Calculated properties

| formula | symmetry | system | method | binding energy (positive if they attract) (Sc_Hf(-1) + Y_Hf(-1) → Sc_Hf–Y_Hf(-2)) [eV] |
|---|---|---|---|---|
| HfO2 | Pca21 | Sc on Hf's site next to Y on Hf's site | DFT (r2SCAN) | -0.13 |